When YMoSe₃ (P3m1) is calculated with PBE+D3(BJ), the enthalpy of formation is -0.79 eV per atom.
We ran LDA on FeCo₃(111) surface (Pm3̄m) (4.0 Å thick film) and found that its electronic DOS in a window of about ±0.2 eV centered on the Fermi energy is 1.356 states/eV per atom, its spin polarization near the Fermi level is -76.56 % and its largest atomic spin magnetic moment is 2.827 μB.
When neutral antisite chlorine on the platinum sublattice in Cs₂PtCl₃F₃ (Fmm2) (36-atom supercell) is calculated with r2SCAN, the net magnetic moment of the simulation cell (spin only) is 1 μB.
When the (11-20) surface of Sn2GeSeTe2 (P3m1) (8.5 Å film) is calculated with SCAN (remark: doubtful: it includes the strain energy of another functional's geometry), the E_surf is 0.25 J/m².
In the lab, bulk MgO (magnesia, Fm-3m) shows a band gap of 7.8 eV. When h-magnesium oxide(101̄0) surface (P6₃/mmc) (18.1 Å thick film) is calculated with PBEsol, the calculated energy band gap is 3.11 eV.
We ran PBE on ordered Ta₀.₅Nb₀.₅P (Cm) and found that its lowest ω_opt(Γ) (< 0 if imaginary) is 131.2 1/cm.
When an atomically thin sheet of Al₂Ga₂Te₂SeS is calculated with PBE+D3 (remark: doubtful: it includes the strain energy of another functional's geometry), the mixing energy relative to isostructural Ga₄Te₂SeS and Al₄Te₂SeS sheets is -14.24 meV per atom.
We ran PBE on a neutral oxygen vacancy (site 2 of 5) in ordered Mg₀.₂Zn₀.₈O (R3m) (supercell size: 30 atoms, reference: pure elements) and found that its formation energy is 3.74 eV.
We ran r2SCAN on η2-AlCu(100) surface (C2/m) (10.9 Å thick film) and found that its WF is 4.08 eV.
We ran r2SCAN on BaSrHf₂O₆ (P4/mmm) and found that its volume is 14.1 Å³ per atom.
When ordered Ta₀.₅Nb₀.₅Al₃ (C2/m) is calculated with PBE, the electronic DOS in a window of about ±0.4 eV centered on the Fermi energy is 0.173 states/eV per atom.
When Cd₃SSeTe (Imm2) is calculated with PBE, the volume is 30.5 Å³ per atom.
We ran PBE on NaSb(001) surface (P2₁/c) (16.7 Å thick film) and found that its ionization potential is 3.45 eV.
We ran PBE+D3(BJ) on Hf₃SnSe₂S₆ (C2/m) and found that its volume is 22.8 Å³ per atom.
We ran LDA on scheelite hafnium germanate(001) surface (5.3 Å thick film) (remark: doubtful: it includes the strain energy of another functional's geometry) and found that its E_surf is 1.51 J/m².
When Te substituting for As (site 2 of 2) in Al4PAs3 (Pmm2) (1 in 12) is calculated with LAK (remark: doubtful: it includes the strain energy of another functional's geometry), the substitutional energy is 1.86 eV.